Simulation summary

sellaite (magnesium fluoride), As_i
functional: r²SCAN
Bader charge on As for defect charge state q = -2: -1.45 e
Bader charge on As for defect charge state q = -3: -2.16 e

N on O's site in amorphous Ga-Zn oxide (Ga:Zn = 2:1), at an O site originally bonded to Ga at 1.82 Å, Ga at 1.84 Å, Zn at 1.95 Å
functional: HSE06 (relaxed in HSE06)
remark: a learned potential made the glass; not checked against measurements, and a related check on crystals missed; one site in one model
incorporation energy of ½N2 into the O vacancy (initial charge 0, final charge -1, Fermi energy at the CBM, negative if exothermic): -0.22 eV
incorporation energy of ½N2 into the O vacancy (initial charge +2, final charge -1, Fermi energy at the CBM, negative if exothermic): -1.42 eV